First-principles data

| Compound | Symmetry | Functional | Remark | Result |
|---|---|---|---|---|
| ScInTe3 | Cmc2_1 | HSE06+SOC | - | a-axis electrical conductivity per relaxation time σ/τ of the undoped material at 600 K 0.0014 ×10¹⁸ per Ω m s; a-axis electrical conductivity per relaxation time σ/τ of the undoped material at 900 K 0.039 ×10¹⁸ per Ω m s; b-axis electrical conductivity per relaxation time σ/τ of the undoped material at 600 K 0.00081 ×10¹⁸ per Ω m s; b-axis electrical conductivity per relaxation time σ/τ of the undoped material at 900 K 0.020 ×10¹⁸ per Ω m s; undoped conductivity σ along lattice vector c divided by scattering time τ at 600 K 0.0022 ×10¹⁸ per Ω m s; undoped conductivity σ along lattice vector c divided by scattering time τ at 900 K 0.063 ×10¹⁸ per Ω m s |
| Ca2Zn2As3 | C2/m | r2SCAN+SOC | The undoped crystal's own electrons and holes change the coefficient by 10 μV/K or more up to 10¹⁸ per cm³ at 600 K and up to 10¹⁹ at 900 K, and the second set's often at heavier doping and lower temperature too. Those values hang on the gap, and on giving electrons and holes the same relaxation time. r2SCAN usually makes a gap too narrow. HSE06 gives these bands a gap of 0.80 eV | undoped conductivity σ divided by scattering time τ at 300 K 0.00022 ×10¹⁸ per Ω m s; undoped conductivity σ divided by scattering time τ at 600 K 0.067 ×10¹⁸ per Ω m s; undoped conductivity σ divided by scattering time τ at 900 K 0.53 ×10¹⁸ per Ω m s |
| MgSb2Se4 | C2/m | HSE06+SOC | - | undoped conductivity σ divided by scattering time τ at 600 K 3.5e-05 ×10¹⁸ per Ω m s; undoped conductivity σ divided by scattering time τ at 900 K 0.0032 ×10¹⁸ per Ω m s |
| AgPdRhO4 | Imma | r2SCAN+SOC | The undoped crystal's own electrons and holes change the coefficient by 10 μV/K or more up to 10¹⁸ per cm³ at 300 K, up to 10²⁰ at 600 K and up to 10²¹ at 900 K, and the second set's often at heavier doping and lower temperature too. Those values, of which some even have their sign reversed, hang on the gap, and on giving electrons and holes the same relaxation time. r2SCAN usually makes a gap too narrow. HSE06 gives these bands a gap of 1.21 eV | undoped conductivity σ divided by scattering time τ at 300 K 0.019 ×10¹⁸ per Ω m s; undoped conductivity σ divided by scattering time τ at 600 K 0.70 ×10¹⁸ per Ω m s; undoped conductivity σ divided by scattering time τ at 900 K 3.0 ×10¹⁸ per Ω m s |
| TlPt2Se3 | P-3m1 | HSE06+SOC | - | a-axis electrical conductivity per relaxation time σ/τ of the undoped material at 600 K 0.0013 ×10¹⁸ per Ω m s; a-axis electrical conductivity per relaxation time σ/τ of the undoped material at 900 K 0.053 ×10¹⁸ per Ω m s; undoped conductivity σ along lattice vector c divided by scattering time τ at 600 K 0.0029 ×10¹⁸ per Ω m s; undoped conductivity σ along lattice vector c divided by scattering time τ at 900 K 0.10 ×10¹⁸ per Ω m s |
| chalcopyrite silver indium diselenide | I-42d | HSE06+SOC | - | undoped conductivity σ divided by scattering time τ at 600 K 0.00050 ×10¹⁸ per Ω m s; undoped conductivity σ divided by scattering time τ at 900 K 0.018 ×10¹⁸ per Ω m s |
| Y2SnTe4 | C2/m | r2SCAN+SOC | The undoped crystal's own electrons and holes change the coefficient by 10 μV/K or more up to 10¹⁸ per cm³ at 600 K and up to 10¹⁹ at 900 K, and the second set's often at heavier doping and lower temperature too. Those values, of which some even have their sign reversed, hang on the gap, and on giving electrons and holes the same relaxation time. r2SCAN usually makes a gap too narrow. HSE06 gives these bands a gap of 0.77 eV | undoped conductivity σ divided by scattering time τ at 300 K 4.6e-05 ×10¹⁸ per Ω m s; undoped conductivity σ divided by scattering time τ at 600 K 0.030 ×10¹⁸ per Ω m s; undoped conductivity σ divided by scattering time τ at 900 K 0.33 ×10¹⁸ per Ω m s |
| AgAuAl2O4 | P-6m2 | r2SCAN+SOC | The undoped crystal's own electrons and holes change the coefficient by 10 μV/K or more up to 10¹⁸ per cm³ at 600 K and up to 10¹⁹ at 900 K, and the second set's often at heavier doping and lower temperature too. Those values hang on the gap, and on giving electrons and holes the same relaxation time. r2SCAN usually makes a gap too narrow. HSE06 gives these bands a gap of 1.36 eV | a-axis electrical conductivity per relaxation time σ/τ of the undoped material at 600 K 0.020 ×10¹⁸ per Ω m s; a-axis electrical conductivity per relaxation time σ/τ of the undoped material at 900 K 0.26 ×10¹⁸ per Ω m s; undoped conductivity σ along lattice vector c divided by scattering time τ at 600 K 0.026 ×10¹⁸ per Ω m s; undoped conductivity σ along lattice vector c divided by scattering time τ at 900 K 0.37 ×10¹⁸ per Ω m s |